DFT-r2SCAN predicts that a neutral Sn antisite on the Pd site in tetragonal Au1 La1 Pd1 Sn2 [P4/nmm, tetragonal] (30-atom cell) has a mean outward displacement of first-shell atoms from the defect site of 0.174 Å and a maximum atomic displacement in the host lattice of 0.528 Å.
DFT-r2SCAN predicts that a neutral Cu-on-Pd antisite in Sr2PdCuAs2 [P-6m2] (24-atom cell) has a mean outward displacement of first-shell atoms from the defect site of -0.095 Å and a maximum atomic displacement in the host lattice of 0.095 Å.